c-elemental silicon, Sb-B pair (Sb_Si–B_Si), charge 0, atom: Sb with 1 B at 2.31 Å and 3 Si at 2.58 Å, part of the defect; r2SCAN ΔSCF (remark: such values missed their lab check, which had only other elements; one k-point can split like atoms by about 0.3 eV); Sb 3d core-level binding energy shift relative to substitutional Sb on the Si site in charge state +1: -0.38 eV; Sb 3d BE shift due to initial-state effects, relative to the Sb-on-Si defect at q = +1: -0.40 eV; Sb 3d XPS shift due to final-state effects (referenced to antimony substituting for silicon in the +1 charge state): 0.02 eV
interstitial H in amorphous In-Ga-O with an In/Ga atomic ratio of 3/1, mean across samples; r2SCAN + transition-state theory (remark: a learned potential made the glass; the activation energy is too high, to judge by measurements); log₁₀ D_q (cm² s⁻¹), q = +1, at 100 °C: -18.3; log₁₀ D_q (cm² s⁻¹), q = +1, at 200 °C: -14.8; log₁₀ D_q (cm² s⁻¹), q = +1, at 300 °C: -12.5; log₁₀ D_q (cm² s⁻¹), q = +1, at 400 °C: -10.9
amorphous phase of In-Ga-Zn-O with 1:1:2 cation stoichiometry, O atom (neighbours Zn at 1.95 Å (which has 4 O), Zn at 1.98 Å (5 O), In at 2.16 Å (6 O), Zn at 2.17 Å (5 O); H at 2.28 Å; 2.28 Å from the defect) at interstitial H (charge 0; as H on metal; nearest metals Zn at 1.7 Å, Zn at 2.3 Å, In at 2.7 Å, Ga at 2.7 Å and Zn at 3.0 Å); DFT (r2SCAN) (remark: a learned potential made the glass; this form is never the stable one in HSE06); s-orbital spin population in the atom's PAW sphere: 0.005 electrons; n_p↑ − n_p↓ within the atomic PAW sphere: 0.149 electrons
3C-gallium monophosphide, P-site vacancy (V_P), charge -2, spin 1/2, about C2 symmetry, nucleus: P with 4 Ga at 2.36 to 2.58 Å, 4.01 Å from the atom with the most spin, mean of 2 alike; PBEsol on HSE06 geometries (remark: this charge is never the stable one; rough, as it's sensitive to the k-mesh; the isotropic part lacks core polarization; in a test radical the isotropic part was over 25% off the all-electron value); isotropic ³¹P hyperfine coupling constant: 65.5 MHz; b(³¹P) (A∥ = a + 2b): 3.75 MHz
β-trisilicon tetranitride (P6₃/m), Mg on the Si site (Mg_Si), using elemental reference phases for the atomic chemical potentials; hybrid DFT (HSE06) (remark: not checked against measurements); formation energy with the Fermi level at midgap: 1.75 eV; preferred defect charge q with the electron chemical potential at mid-gap: -2 e; defect formation energy at the valence band maximum (q = -1): 6.11 eV; defect formation energy at the valence band maximum (q = -2): 7.52 eV
free-standing (100) film of 3 cation layers cut from body-centred tetragonal (P42/mnm) AlN, clean slab, indexed to a 5.3 × 5.3 × 3.1 Å bulk cell; r2SCAN on r2SCAN+rVV10 geometries (remark: not checked against measurements); surface energy σ (mean of both faces): 1.72 J/m²; energy referenced to the bulk hexagonal wurtzite (P63mc) crystal: 646.9 meV per cation; energy of the crystal that it was cut from relative to the bulk wurtzite (P63mc) phase: 63.7 meV per cation; magnitude of the vacuum-level offset between the two faces: 0.00 eV
N_O in a-InGaZnO₄ (cooling rate 270 K/ps), charge -1, as a nitride ion, with N bonded to Ga at 1.88 Å, Ga at 1.89 Å, Zn at 1.98 Å, In at 2.14 Å; DFT (r2SCAN) (remark: a learned potential made the glass); highest harmonic LVM wavenumber of the defect in a rigid host: 736 cm⁻¹; q_Bader of that N: -1.61 e
a-In-Ga-Zn-O (In:Ga:Zn = 2:2:1) containing an F_i defect, charge state -1, fluoride ion, bond lengths F–Zn 2.09 Å, F–In 2.27 and 2.32 Å; DFT (r2SCAN) (remark: a learned potential made the glass); highest harmonic LVM wavenumber of the defect in a rigid host: 320 cm⁻¹; q_Bader of that F: -0.80 e
glassy SiO₂, reaction Si-O + H2O → Si-OH + H-O of one molecule with one Si-O bond, transition state for attack on a representative 1.63 Å Si–O bond, attacked Si coordinated by 4 O, leaving O by 2 Si at 142° to that bond; r2SCAN+rVV10 (remark: a learned potential made the glass); net Bader charge of the silicon atom under attack: 3.26 e; Bader charge on the leaving O atom: -1.53 e; Bader charge on the O atom of the molecule: -1.39 e; QTAIM charge of the transferred H atom: 0.68 e
gaseous WSF, name: fluorosulfidotungsten; ωB97M-V//ωB97X-D3(BJ); W 5d character of the vertically ionized orbital: 57 %; W 6s character of the vertically ionized orbital: 26 %; S 3p character of the vertically ionized orbital: 10 %; ionized-orbital character not attributable to occupied free-atom shells (vertical ionization): 4 %; hole-orbital RMS radius (vertical ionisation): 1.5 Å
pristine Ru(0001), reaction benzotriazole → C6H4N3* + H* (by N-H scission), surface cell area 1.01 nm²; rev-vdW-DF2//r2SCAN+rVV10 (remark: r2SCAN+rVV10 missed its lab check on barriers); reaction barrier from the adsorbed state: 0.71 eV; ΔE‡ relative to the separated reactants: -2.02 eV
(Mg, Ti)-codoped w-GaN with Mg on 12.5% and Ti on 12.5% of cation sites, zero stress, single Ga₃₆Mg₆Ti₆N₄₈ SQS, lowest-energy unconstrained switching path found, 48 f.u. reversed; DFT (PBEsol) (remark: not checked against measurements); polarization switching barrier: 80.2 meV per formula unit
bixbyite diindium trioxide, vanadium on the In site, In site with C2 symmetry, charge state +2, free-carrier scattering neglected, defect concentration 1 × 10²⁰ cm⁻³; HSE06 (partly with r2SCAN force constants) + T-matrix and Boltzmann transport (remark: the same calculation in r2SCAN missed its lab check on dopants that give free carriers; the defect's scattering is probably a little low); decrease in the lattice contribution to the thermal conductivity at room temperature: 19 %; thermal resistivity increment ΔW (300 K): 18 m K/kW
ZnMe2 adsorbed on bare Ir(111), coverage 0.98 per nm², reacted: split into ZnCH3 (on Ir) and CH3 (on Ir), 1 Zn-C bond opened; r2SCAN+rVV10; Bader charge of the adsorbate, summed over its original atoms: 0.24 e; change in work function on adsorption (ΔΦ): -0.28 eV
rutile magnesium difluoride (P4₂/mnm), H interstitial (Hᵢ), using elemental reference phases for the atomic chemical potentials; hybrid DFT (HSE06) (remark: not checked against measurements); formation energy with the Fermi level at midgap: 1.03 eV; preferred defect charge q with the electron chemical potential at mid-gap: 1 e; defect formation energy at the valence band maximum (q = +1): -3.70 eV; defect formation energy at the valence band maximum (q = -1): 9.86 eV
V_O near the a-HfO₂/a-InGaZnO₄ interface, 6.7 Å into the amorphous InGaZnO4 from interface 2, total charge 0, reaction: the O vacancy + H2 → 2 H on its cations; HISS + transition-state theory with a kT/h prefactor (remark: one path at one site in one model; may include a change elsewhere in the stack; the reactants have a lower arrangement; not checked against measurements); log10(k_f/s⁻¹) with zero-point energy correction at 125 °C: 4.8; log10(k_f/s⁻¹) with zero-point energy correction at 400 °C: 8.4